- melt-quenched amorphous InGaZnO4 (quench rate 270 K/ps), O atom (neighbours Ga at 1.84 Å (which has 4 O), In at 2.10 Å (5 O), In at 2.13 Å (6 O)), quenched sample no. 8, free of defects: LAK ΔSCF on r2SCAN geometries (remark: not checked against measurements; a learned potential made the glass) core-level O 1s binding-energy shift (relative to its element's mean in the defect-free film) 0.28 eV